Computed values

crystal; space group; case; theory; remark; cell parameter along the b axis [angstrom]; crystallographic density D_x [g cm⁻³]; maximum first-shell bond length around zinc [angstrom]; perpendicular strain ε_⊥ along the (010) normal [%]
Zn₃Al; C2/m, No. 12; -2% equibiaxial strain in (010); DFT-r2SCAN; doubtful: the k-mesh, or the interpolation on it, may be too coarse; 3.021; 6.243; 3.021; 3.585